First-principles data

CuPS$_{4}$ (space group P$\bar{1}$, No. 2); rVV10 (remark: doubtful); electron effective mass m* 0.72 m_e
CaLu$_{2}$SnO$_{6}$ (space group R3, No. 146); r2SCAN; electron effective mass m* 0.43 m_e
Zn$_{4}$S$_{3}$Te (space group P3m1, No. 156); PBEsol (remark: doubtful: the gap is so narrow that the bands may be inverted); electron effective mass m* 0.12 m_e
Sr2AgAs (space group R-3m); mBJ; electron effective mass m* 0.30 m_e
Na$_{2}$ZnSnSeS$_{3}$ (space group Cm, No. 8); AM05+U; electron effective mass m* 0.25 m_e
Sr$_{4}$GeSI$_{2}$ (space group P2/m, No. 10); r2SCAN+rVV10 (remark: doubtful: the gap is so narrow that the bands may be inverted); electron effective mass m* 0.33 m_e
AgAlSiTe2Se2 (space group C2); r2SCAN (remark: doubtful); electron effective mass m* 0.63 m_e
CaGe$_{4}$O$_{9}$ (space group C2, No. 5); SCAN+rVV10; electron effective mass m* 0.35 m_e
Li$_{2}$BaCaP$_{2}$ (space group P$\bar{3}$m1, No. 164); PBEsol; electron effective mass m* 0.45 m_e
AuAlS$_{2}$ (space group R$\bar{3}$m, No. 166); mBJ; electron effective mass m* 0.36 m_e
BaSrAuAs (space group F-43m); PBEsol+D3(BJ); electron effective mass m* 0.10 m_e
Be2Zn3SSe4 (space group R3m); OFR2; electron effective mass m* 0.19 m_e